DFT results

the reaction CH3OH* → CH2OH* + H* on Ru(0001) precovered with 1.3 dmbd per nm², 1.59 nm² cell, dmbd: 2,3-dimethylbutadiene by r2SCAN+rVV10//rev-vdW-DF2 (remark: the same calculation in rev-vdW-DF2 missed its lab check on clean surfaces' barriers) -> reaction barrier measured from the adsorbed reactant 0.68 eV, E_TS − E(separately adsorbed products) 0.94 eV
reaction Al(N(CH3)2)(hfac)* → Al(hfac)* + N(CH3)2* on Al/Cu-terminated θ-CuAl2(101), hfac: hexafluoroacetylacetonate by r2SCAN+rVV10//rev-vdW-DF2 (remark: the same calculation in rev-vdW-DF2 missed its lab check) -> reaction barrier measured from the adsorbed reactant 1.08 eV
reaction MoCp2Cl2* → MoCpCl2* + (Cp)* on Mo(110) precovered with 9.1 NH per nm², simulation cell of 1.75 nm² in the surface plane by optB88-vdW//rev-vdW-DF2 (remark: the same calculation in rev-vdW-DF2 missed its lab check on clean surfaces' barriers; the layer rearranges into a higher form than its reference, and a lower one may exist; an adsorbed state may be short-lived; the layer has a lower arrangement that the search missed; only an estimate, as no saddle converged) -> reaction barrier measured from the adsorbed reactant 0.90 eV
Ir(hfac)(CO)2* → Ir(CF3C(O)CC(CF3)O)(CO)2* + H* on Ir(211) with 5.5 CH3 nm⁻² preadsorbed, 1.82 nm² cell, hfac: hexafluoroacetylacetonate by r2SCAN+rVV10//rev-vdW-DF2 (remark: the same calculation in rev-vdW-DF2 missed its lab check on clean surfaces' barriers) -> reaction barrier measured from the adsorbed reactant 0.88 eV, E_TS relative to the gas-phase reactant -2.51 eV, difference in gas-referenced transition-state energy between the covered and clean surfaces (covered − clean) 0.93 eV